interstitially incorporated O2 molecule in underdense amorphous InGaZnO4 (density 5.24 g cm⁻³), mean over sites beside voids by r2SCAN (remark: a learned potential made the glass; not checked against measurements, and a related check on crystals missed) -> charge-state transition level (0/-2) under the CBM 0.19 eV, charge-state transition level (0/-1) under the CBM 0.15 eV, charge-state transition level (-1/-2) under the CBM 0.22 eV